First-principles data

## GaN (gallium mononitride) (P42/mnm, No. 136)
HSE06 hybrid DFT results
remark: doubtful: it includes the strain energy of another functional's geometry
energy relative to wurtzite: 52.01 meV per atom